First-principles data

| Formula | Space group | System | Method | Remark | Direct multiphonon capture cross-section at 300 K (electron capture at charge +1) [cm²] |
|---|---|---|---|---|---|
| IGZO (InGaZnO4) | No. 10 | point defect V_Zn, ordered cations, spin moment of 1 μB in the +1 charge state and 0 μB in the 0 charge state | r²SCAN + one-dimensional multiphonon theory with HSE06 coupling | one charge is never the lowest (negative U); from an extrapolated curve; other routes probably dominate; such values missed their lab check badly, and real capture can be far faster | 3.3e-15 |